Y3BiN2 in P63/mmc | a learned potential | energy above this phase of the lowest-lying other polymorph found by crystal structure prediction (both optimised with a machine-learned force field) -54 meV atom⁻¹